DFT results

α-quartz SiO2(10-10) at 7.6 vicinal silanol groups/nm², etch step (*O)3Si(OH) + HF(g) + H2O(g) → (*O)2SiF(OH) + *OH + H2O(g) (HF breaking the Si-O back bond, with H2O as the proton's relay), supercell cross-section 1.31 nm² / r2SCAN+rVV10 / Si-F distance at the transition state (a bond that the reaction forms): 1.81 Å / O···H distance in the TS, shorter of the two bonds that form: 1.03 Å / transition-state O-H distance, longer of the two bonds made: 1.70 Å / scissile F–H bond length in the transition structure: 1.48 Å / scissile O–H bond length in the transition structure: 1.01 Å / scissile Si–O bond length in the transition structure: 1.74 Å